Calculated properties

With HSE06, we obtain for mercury incorporated on the silicon sublattice in 4H-silicon carbide (#186) (4H polytype, charge 0, spin 1, on the hexagonal site of Si, about Cs symmetry, nucleus: Si with 4 C at 1.86 to 1.89 Å, 3.8 Å from the atom with the most spin, mean of 2 alike) a net spin on the atom (in its Voronoi cell) of 0.010 electrons, a net s spin on the atom (in its PAW sphere) of -0.003 electrons, a net p spin on the atom (in its PAW sphere) of -0.003 electrons and a net d spin on the atom (in its PAW sphere) of 0.011 electrons.
With DD-PBE0 on HSE06 geometries, we obtain for strontium incorporated on the hafnium sublattice next to tungsten incorporated on the hafnium sublattice in monoclinic hafnia (#14) (charge -2, spin 1, about C1 symmetry, nucleus: W with 7 O at 1.95 to 2.24 Å, part of the defect and with the most spin) a net spin on the atom (in its Voronoi cell) of 1.473 electrons.
Calculations on Si on Al's site next to a vacancy of N in wurtzite AlN (P63mc) (charge -1, spin 1/2, about Cs symmetry, nucleus: Al with 3 N at 1.93 to 1.95 Å, 2.71 Å from the atom with the most spin, mean of 2 alike) with r2SCAN on HSE06 geometries yield a net spin on the atom (in its Voronoi cell) of 0.163 electrons.
With DD-PBE0 on HSE06 geometries, we obtain for Y on Al's site next to Zn on Al's site in α-Al2O3 (R-3c) (charge 0, spin 1/2, about C1 symmetry, nucleus: Y with 8 O at 2.07 to 3.04 Å, part of the defect, 4.19 Å from the atom with the most spin) a net spin on the atom (in its Voronoi cell) of 0.006 electrons.
Calculations on gold at a substitutional site next to selenium at a substitutional site in Si (silicon) (charge 0, spin 1/2, about Cs symmetry, nucleus: Si with 4 Si at 2.36 to 2.37 Å, 3.79 Å from the atom with the most spin, mean of 2 alike) with DD-PBE0 on HSE06 geometries (remark: sensitive to the k-mesh) yield a net spin on the atom (in its Voronoi cell) of 0.044 electrons.
Calculations on a gallium-on-phosphorus antisite defect in GaP (gallium phosphide) (charge 0, spin 1, about C3v symmetry, nucleus: P with 4 Ga at 2.33 to 2.36 Å, 4.0 Å from the atom with the most spin, mean of 3 alike) with r2SCAN on HSE06 geometries (remark: the ground state is unsure) yield a net spin on the atom (in its Voronoi cell) of 0.022 electrons.
Calculations on lanthanum incorporated on the zirconium sublattice next to tantalum incorporated on the hafnium sublattice in ordered Hf0.5Zr0.5O2 (#7) (polar orthorhombic phase, Hf and Zr in alternate (001) planes, charge -1, spin 1/2, about C1 symmetry, nucleus: Ta with 7 O at 1.93 to 2.30 Å, part of the defect and with the most spin) with DD-PBE0 on HSE06 geometries yield a net spin on the atom (in its Voronoi cell) of 0.673 electrons.
With PBEsol on HSE06 geometries, we obtain for nitrogen incorporated on the oxygen sublattice next to a fluorine interstitial defect in monoclinic zirconium dioxide (#14) (charge -1, spin 1/2, on the O site with 3 Zr at a mean 2.09 Å, about C1 symmetry, nucleus: Zr with 6 O at 2.08 to 2.32 Å, 1 N at 2.12 Å and 1 F at 2.28 Å, 2.12 Å from the atom with the most spin) (remark: this charge is never the stable one) a net spin on the atom (in its Voronoi cell) of 0.009 electrons.
Calculations on Al on La's site next to Y on La's site in hexagonal La2O3 (P-3m1) (charge -1, spin 1/2, about Cs symmetry, nucleus: La with 7 O at 2.41 to 2.94 Å, 3.64 Å from the atom with the most spin, mean of 2 alike) with DD-PBE0 on HSE06 geometries yield a net spin on the atom (in its Voronoi cell) of 0.105 electrons.